DFT-PBEsol predicts that an interstitial hydrogen atom in alpha-Al2O3 (at the lowest point of the migration energy curve) (remark: not checked against measurements) has a V_rel (q = -1, EF = VBM) of 5.3 Å^3 and a relaxation volume for q = -1, EF at the CBM of -2.9 Å^3.

DFT (r2SCAN) gives a lithium dopant on a gallium site next to a nitrogen dopant on an oxygen site in beta-Ga2O3 (most stable geometry for each charge state) (remark: not checked against measurements) a V_rel (q = +3, EF = VBM) of 7.7 Å^3, a relaxation volume for q = +3, EF at the CBM of 29.3 Å^3, a rate of change of the formation energy with equibiaxial tensile strain in (001), charge +3, Fermi level at the top of the valence band of -152 meV/% and a formation energy change per unit tensile strain under [100] uniaxial stress, q = +3, EF at the valence band maximum of -45 meV/%.

DD-r²SCAN gives Au on Mg's site in MgO (Fm-3m) (in its lowest form at each charge) (remark: the spin is unsure; not checked against measurements) a V_rel (q = +1, EF = VBM) of 7.2 Å^3 and a relaxation volume for q = +1, EF at the CBM of 17.5 Å^3.

DFT (r2SCAN) gives an interstitial fluorine atom in cubic AlRu (Pm-3m, cubic) a relaxation volume V_rel calculated with a supercell of 216 lattice sites of 15.1 Å^3, a d_min(defect–Al) of 1.89 angstrom and a Bader charge on the F point-defect atom of -0.97 e.